First-principles data

a regular Hf atom (as a self-trapping site) near the interface of HfO2/SiO2 on Si0.75Ge0.25(001) strained to Si, 0.7 Å into the amorphous SiO2 from interface 2, the first interface of SiO2 with HfO2, at a site bonded to 5 O; HSE06 (remark: one site in one model; this method missed its lab check); isotropic HFCC (177Hf) of the atom with the largest spin population, charge state -1: 905.0 MHz